Li7TiO6 [No. 146] | PBEsol | formation energy from the elements: -2.09 eV atom⁻¹
LiPNF [No. 160], in the unit cell of LiAsNF | PBE0@PBE | theoretical direct gap Eg,dir: 3.635 eV
Cr2CN [P-6m2], +1.2% biaxial strain in the (10-10) plane | PET-OMat-S (machine-learned potential) | energy difference ΔE with respect to the unstrained lattice: 5.890 meV/atom | avg. in-plane stress (+ = tension): 9.301 GPa
Hf2SiN4 [No. 122], -2.4% (001) biaxial strain | PBE | mean atomic volume: 12.1 A^3/atom
InAl2P3 [No. 156] | PBE+D3 | theoretical direct gap Eg,dir: 1.856 eV
InScTe3 [Cc] | MACE-MPA-0 (machine-learned potential) (remark: doubtful: it relaxed to a cell whose proportions differ from the given one's by over 8%) | VRH shear modulus G: 6.69 GPa | polycrystalline Young's modulus (Hill): 17.50 GPa | νH: 0.308 | aggregate compressional wave velocity VP: 2.246 km s⁻¹ | polycrystalline transverse sound velocity: 1.183 km s⁻¹ | Debye temperature from elastic constants: 117.4 K
TiSnS4 [No. 12], in the unit cell of HfSnS4 | PBE | density of states within about 0.2 eV of the Fermi energy: 0.173 states/eV per atom
AgAl5 [No. 12] | EAM (force field) | incompressibility: 91 GPa